First-principles data

K5US5 (No. 12) by r2SCAN+rVV10 => electron DOS effective mass 11 m_0, CB effective density of states at room temperature 8.9e+20 per cm³, spacing of the two lowest conduction bands in the spin channel of the CBM 0.10 eV, density of states effective mass of holes 24 m_0, valence band effective density of states Nv at room temperature 2.9e+21 per cm³, separation of the two highest valence bands in the VBM spin channel 0.35 eV
silicon dioxide (SiO2) (No. 15) by DFT-r2SCAN => electron DOS effective mass 0.54 m_0, CB effective density of states at room temperature 1e+19 per cm³, energy difference between the first and second conduction bands 2.25 eV, effective mass of holes 4.1 m_0, density of states effective mass of holes 5.9 m_0, valence band effective density of states Nv at room temperature 3.6e+20 per cm³
NaMgSbCl6 (No. 163) by r2SCAN+rVV10 => electron DOS effective mass 2.0 m_0, CB effective density of states at room temperature 7.2e+19 per cm³, energy difference between the first and second conduction bands 0.00 eV, effective mass of holes 7.5 m_0, density of states effective mass of holes 17 m_0, valence band effective density of states Nv at room temperature 1.8e+21 per cm³
Na2UI6 (No. 148) by r2SCAN+rVV10 => electron DOS effective mass 13 m_0, CB effective density of states at room temperature 1.2e+21 per cm³, spacing of the two lowest conduction bands in the spin channel of the CBM 0.00 eV, effective mass of holes 11 m_0, density of states effective mass of holes 8.0 m_0, valence band effective density of states Nv at room temperature 5.7e+20 per cm³
Tl2SrNpBr8 (P2/m) by r2SCAN+rVV10 => electron DOS effective mass 10 m_0, CB effective density of states at room temperature 8e+20 per cm³, spacing of the two lowest conduction bands in the spin channel of the CBM 0.00 eV, spin splitting between the conduction band edges 0.64 eV, effective mass of holes 3.8 m_0, density of states effective mass of holes 3.1 m_0
C4H12N2S2Zn (No. 15) by r2SCAN+rVV10 => electron DOS effective mass 2.5 m_0, CB effective density of states at room temperature 1e+20 per cm³, energy difference between the first and second conduction bands 0.21 eV, effective mass of holes 6.6 m_0, density of states effective mass of holes 11 m_0, valence band effective density of states Nv at room temperature 9.2e+20 per cm³
BaPm2PdO5 (No. 127) by DFT-r2SCAN => electron DOS effective mass 8.9 m_0, CB effective density of states at room temperature 6.7e+20 per cm³, energy difference between the first and second conduction bands 0.00 eV, effective mass of holes 3.8 m_0, density of states effective mass of holes 9.4 m_0, valence band effective density of states Nv at room temperature 7.2e+20 per cm³
VCoAs (No. 62) by DFT-r2SCAN => electron DOS effective mass 6.1 m_0, CB effective density of states at room temperature 3.8e+20 per cm³, spacing of the two lowest conduction bands in the spin channel of the CBM 0.01 eV, effective mass of holes 2.2 m_0, density of states effective mass of holes 4.1 m_0, valence band effective density of states Nv at room temperature 2e+20 per cm³
Cs2NdTmSe4 (P2/m) by r2SCAN+rVV10 => electron DOS effective mass 0.92 m_0, CB effective density of states at room temperature 2.2e+19 per cm³, energy difference between the first and second conduction bands 0.00 eV, effective mass of holes 0.74 m_0, density of states effective mass of holes 1.4 m_0, valence band effective density of states Nv at room temperature 4.3e+19 per cm³
CaV4O4(PO4)4 (No. 2) by r2SCAN+U => electron DOS effective mass 2.0 m_0, CB effective density of states at room temperature 7e+19 per cm³, spacing of the two lowest conduction bands in the spin channel of the CBM 0.22 eV, spin splitting between the conduction band edges 0.38 eV, effective mass of holes 2.5 m_0, density of states effective mass of holes 1.9 m_0
Zn3BeS4 (R3m) by DFT-r2SCAN => electron DOS effective mass 0.23 m_0, CB effective density of states at room temperature 2.8e+18 per cm³, energy difference between the first and second conduction bands 0.94 eV, effective mass of holes 0.79 m_0, density of states effective mass of holes 1.7 m_0, valence band effective density of states Nv at room temperature 5.6e+19 per cm³
Ba2CuZnCr2F14 (C2/c) by r2SCAN+U => electron DOS effective mass 18 m_0, CB effective density of states at room temperature 1.9e+21 per cm³, spacing of the two lowest conduction bands in the spin channel of the CBM 0.00 eV, spin splitting between the conduction band edges 2.94 eV, density of states effective mass of holes 12 m_0, valence band effective density of states Nv at room temperature 1e+21 per cm³
GdBiOSe2 (No. 129) by r2SCAN+rVV10 => electron DOS effective mass 0.82 m_0, CB effective density of states at room temperature 1.9e+19 per cm³, spacing of the two lowest conduction bands in the spin channel of the CBM 0.10 eV, effective mass of holes 0.19 m_0, density of states effective mass of holes 1.2 m_0, valence band effective density of states Nv at room temperature 3.2e+19 per cm³
(NH4)2PO3F·H2O (No. 14) by r2SCAN+rVV10 => electron DOS effective mass 0.54 m_0, CB effective density of states at room temperature 1e+19 per cm³, energy difference between the first and second conduction bands 0.80 eV, effective mass of holes 46 m_0, density of states effective mass of holes 24 m_0, valence band effective density of states Nv at room temperature 3e+21 per cm³
Bi2MgRuO6 (P21/c) by DFT-r2SCAN => electron DOS effective mass 11 m_0, CB effective density of states at room temperature 8.6e+20 per cm³, spacing of the two lowest conduction bands in the spin channel of the CBM 0.00 eV, effective mass of holes 11 m_0, density of states effective mass of holes 16 m_0, valence band effective density of states Nv at room temperature 1.6e+21 per cm³
Na3B3O5(OH)2 (No. 62) by DFT-r2SCAN => electron DOS effective mass 0.58 m_0, CB effective density of states at room temperature 1.1e+19 per cm³, energy difference between the first and second conduction bands 0.88 eV, effective mass of holes 10 m_0, density of states effective mass of holes 14 m_0, valence band effective density of states Nv at room temperature 1.3e+21 per cm³